{"compound": "RbNi2B2", "space_group": "Cmcm", "method": "DFT-r2SCAN", "volume [Å³/atom]": 17.4}